{"compound": "amorphous SiOₓ with x = 1.5 (modelled as Si44O66)", "system": "one N2 molecule", "method": "transition-state theory on rev-vdW-DF2 on r2SCAN+rVV10 geometries", "remark": "not checked against measurements; the glass is a bond-switching model; uncertain by an order of magnitude or more; a real film may be far more permeable; in some cells the top is approximate, as no saddle converged", "log10 permeability in mol/(m s Pa) at 25 °C (dilute-gas limit, median of 5 cells)": -33.5, "log10 permeability in mol/(m s Pa) at 200 °C (dilute-gas limit, median of 5 cells)": -26.8, "log10 permeability in mol/(m s Pa) at 400 °C (dilute-gas limit, median of 5 cells)": -23.4, "log10 permeability in mol/(m s Pa) at 900 °C (dilute-gas limit, median of 5 cells)": -19.8}
{"compound": "amorphous Ga2O3", "system": "one triplet O2 molecule, at one cell's bottleneck, centred 2 Å from the nearest atom of the undisturbed glass, closest contact O to Ga 2.14 Å", "method": "transition-state theory on r2SCAN+rVV10", "remark": "not checked against measurements; a learned potential made the glass; bonds of the glass change; the search can miss sites where the gas takes an electron or reacts; the gas only turns or shifts at the saddle; a lower path may be missing; uncertain by an order of magnitude or more; a real film may be far more permeable", "decimal logarithm of the permeability P (mol m⁻¹ s⁻¹ Pa⁻¹) of that simulation cell in the dilute-gas limit at 25 °C": -78.1, "decimal logarithm of the permeability P (mol m⁻¹ s⁻¹ Pa⁻¹) of that simulation cell in the dilute-gas limit at 200 °C": -55.1, "decimal logarithm of the permeability P (mol m⁻¹ s⁻¹ Pa⁻¹) of that simulation cell in the dilute-gas limit at 400 °C": -43.4}
{"compound": "amorphous TiSi2O6", "system": "one CO2 molecule", "method": "transition-state theory on r2SCAN+rVV10", "remark": "not checked against measurements; a learned potential made the glass; for the intact gas, which may also react with the glass; uncertain by an order of magnitude or more; a real film may be far more permeable; in some cells counted from a lower form of the glass", "log10 permeability in mol/(m s Pa) at 200 °C (dilute-gas limit, median of 5 cells)": -25.4, "log10 permeability in mol/(m s Pa) at 400 °C (dilute-gas limit, median of 5 cells)": -22.6, "log10 permeability in mol/(m s Pa) at 900 °C (dilute-gas limit, median of 5 cells)": -19.6}
{"compound": "non-crystalline SiCN hydrogenated to 21 at.% H (cell formula Si46N32C26H28)", "system": "one NH3 molecule, at one cell's bottleneck, in a ring of 10 Si, 6 C and 4 N atoms, centred 1.79 Å from the nearest atom of the undisturbed glass, closest contact H to N 1.85 Å", "method": "transition-state theory on r2SCAN+rVV10", "remark": "not checked against measurements; the glass is a bond-switching model; for the intact gas, which may also react with the glass; uncertain by an order of magnitude or more; a real film may be far more permeable", "decimal logarithm of the permeability P (mol m⁻¹ s⁻¹ Pa⁻¹) of that simulation cell in the dilute-gas limit at 200 °C": -20.4, "decimal logarithm of the permeability P (mol m⁻¹ s⁻¹ Pa⁻¹) of that simulation cell in the dilute-gas limit at 400 °C": -18.8}
{"compound": "amorphous-phase MgAl2O4", "system": "one H2 molecule, at one cell's bottleneck, in a ring of 4 Al and 4 O atoms, centred 1.66 Å from the nearest atom of the undisturbed glass, closest contact H to O 1.93 Å", "method": "transition-state theory on r2SCAN+rVV10", "remark": "not checked against measurements; a learned potential made the glass; bonds of the glass change; a lower path may be missing; uncertain by an order of magnitude or more; a real film may be far more permeable", "decimal logarithm of the permeability P (mol m⁻¹ s⁻¹ Pa⁻¹) of that simulation cell in the dilute-gas limit at 25 °C": -53.6, "decimal logarithm of the permeability P (mol m⁻¹ s⁻¹ Pa⁻¹) of that simulation cell in the dilute-gas limit at 200 °C": -38.9, "decimal logarithm of the permeability P (mol m⁻¹ s⁻¹ Pa⁻¹) of that simulation cell in the dilute-gas limit at 400 °C": -31.5}
{"compound": "amorphous-phase LaAlO3", "system": "one Kr atom, one amorphous cell, at the diffusion path's bottleneck, nearest atom 1.93 Å from its center in the gas-free matrix, minimum penetrant–matrix distance Kr–O 2.66 Å", "method": "transition-state theory on r2SCAN+rVV10", "remark": "not checked against measurements; a learned potential made the glass; bonds of the glass change; uncertain by an order of magnitude or more; a real film may be far more permeable", "decimal logarithm of the permeability P (mol m⁻¹ s⁻¹ Pa⁻¹) of that simulation cell in the dilute-gas limit at 25 °C": -68.6, "decimal logarithm of the permeability P (mol m⁻¹ s⁻¹ Pa⁻¹) of that simulation cell in the dilute-gas limit at 200 °C": -48.6, "decimal logarithm of the permeability P (mol m⁻¹ s⁻¹ Pa⁻¹) of that simulation cell in the dilute-gas limit at 400 °C": -38.5}
{"compound": "amorphous Zr2Al2O7", "system": "one Ar atom, at one cell's bottleneck, in a ring of 4 Al, 1 Zr and 5 O atoms, centred 2.17 Å from the nearest atom of the undisturbed glass, closest contact Ar to O 2.39 Å", "method": "transition-state theory on r2SCAN+rVV10", "remark": "not checked against measurements; a learned potential made the glass; bonds of the glass change; a lower path may be missing; uncertain by an order of magnitude or more; a real film may be far more permeable", "decimal logarithm of the permeability P (mol m⁻¹ s⁻¹ Pa⁻¹) of that simulation cell in the dilute-gas limit at 25 °C": -103.6, "decimal logarithm of the permeability P (mol m⁻¹ s⁻¹ Pa⁻¹) of that simulation cell in the dilute-gas limit at 200 °C": -70.7, "decimal logarithm of the permeability P (mol m⁻¹ s⁻¹ Pa⁻¹) of that simulation cell in the dilute-gas limit at 400 °C": -54.0}
{"compound": "amorphous InGaZnO4", "system": "one Kr atom, at one cell's bottleneck, centred 0.84 Å from the nearest atom of the undisturbed glass, closest contact Kr to Zn 2.53 Å", "method": "transition-state theory on r2SCAN+rVV10", "remark": "not checked against measurements; a learned potential made the glass; bonds of the glass change; the gas only turns or shifts at the saddle; one of the path's saddles is unconfirmed, so the barrier may be too low; a lower path may be missing; uncertain by an order of magnitude or more; a real film may be far more permeable", "decimal logarithm of the permeability P (mol m⁻¹ s⁻¹ Pa⁻¹) of that simulation cell in the dilute-gas limit at 25 °C": -99.5, "decimal logarithm of the permeability P (mol m⁻¹ s⁻¹ Pa⁻¹) of that simulation cell in the dilute-gas limit at 200 °C": -68.1, "decimal logarithm of the permeability P (mol m⁻¹ s⁻¹ Pa⁻¹) of that simulation cell in the dilute-gas limit at 400 °C": -52.1}